the tetragonal BaMoO₄(001) surface was studied in r2SCAN meta-GGA, where its adsorption energy of whole H2O in the try's functional equals -0.71 eV.